Simulation summary

Within r²SCAN+rVV10, an F atom (in C5HF6O2; bonded to C; F-C 1.34 Å; one of 3 alike) of reacted hexafluoroacetylacetone (enol) (split into C5HF6O2 (on Ga and N) and H (on N)) on clean GaN(10-10) (1.01 nm⁻² coverage) (remark: other products may be lower) is found to have a height above the adsorbate-free surface's top heavy atom of 2.4 Å.
Within r²SCAN+rVV10, a Zr atom (in C9H24N3Zr; bonded to 3 N, H and C, and to 2 O of the surface) of reacted Zr(NEtMe)4 (split into C9H24N3Zr (on Mo and O) and C3H8N (on Mo)) on 0.5 ML O(3-fold hollow)/Mo(110)-(2×1) (0.55 nm⁻² coverage) (remark: other products may be lower) is found to have a height above the adsorbate-free surface's top heavy atom of 1.6 Å.
A Xe atom (no bond to the surface) of reacted XeF2 (split into Xe (with no bond to the surface), F (on Ge and Si) and F (on Si)) on Si0.5Ge0.5(100)-(2×1), with one Cl on each dimer atom (coverage 0.82 per nm²) was studied in r²SCAN+rVV10 (remark: one random arrangement of the alloy; other products may be lower), where its height above the adsorbate-free surface's top heavy atom equals 2.7 Å.
Within r²SCAN+rVV10, an F atom (in a molecule with no bond to the surface; bonded to I; F-I 1.83 Å) of intact adsorbed IF5 on α-cristobalite SiO$_2$(101) with 4.9 Q³ silanols/nm² (0.61 nm⁻² coverage) is found to have a height above the adsorbate-free surface's top heavy atom of 3.4 Å.
Within r²SCAN+rVV10, a Co atom (bonded to 3 C, and to 2 Si and 2 Ni of the surface) of intact adsorbed CoCp(CO)2 on bare (010) surface of NiSi (space group Pnma, b < a and b < c) (0.89 nm⁻² coverage) (remark: the thin slab distorts; the surface is metastable, as it has a lower form; partly dissociated, with a bond stretched by over 18%) is found to have a height above the adsorbate-free surface's top heavy atom of 1.3 Å.
Within r²SCAN+rVV10, an F atom (bonded to 3 La of the surface; F-surface La 2.46 to 2.59 Å) of reacted XeF2 (split into Xe (on La) and 2 × F (on La)) on bare hexagonal La2O3(0001) (coverage 0.83 per nm²) (remark: other products may be lower) is found to have a height above the adsorbate-free surface's top heavy atom of 0.5 Å.
An O atom (in C12H9Co2O6; bonded to C, and to Ru of the surface; O-C 1.28 Å, O-surface Ru 2.11 Å) of reacted dicobalt hexacarbonyl tert-butylacetylene (split into C12H9Co2O6 (on O and Ru) and H (on Ru)) on 0.25 ML O(hcp)/Ru(0001)-(2×2) (0.57 nm⁻² coverage) was studied in r²SCAN+rVV10 (remark: other products may be lower), where its height above the adsorbate-free surface's top heavy atom equals 0.9 Å.
Within r²SCAN+rVV10, an F atom (in C4F5; bonded to C; F-C 1.33 Å; one of 4 alike) of reacted hexafluorobutadiene (split into C4F5 (on O) and F (on Hf)) on aminated monoclinic HfO2(001), with 3.8 bridging NH2 and 3.8 bridging OH per nm² (coverage 0.95 per nm²) (remark: the surface is metastable, as it has a lower form; other products may be lower) is found to have a height above the adsorbate-free surface's top heavy atom of 2.1 Å.